(0001)-oriented AlN with OH (θ = 0.75) and H2O (θ = 0.25) preadsorbed on separate top Al atoms, plus HF adsorbed at an areal density of 2.0 × 10¹⁴ cm⁻², 1.00 nm² surface cell by r2SCAN+rVV10 (remark: a rebuilt layer, which a real surface needn't reach; from a provisional projection; the polar slab has an unscreened field; the starting surface has a lower form) → mean H-N ICOHP for added hydrogen bonded to 1 N -9.52 eV, mean H-N bond order (ICOBI) for added H bonded to 1 N 0.86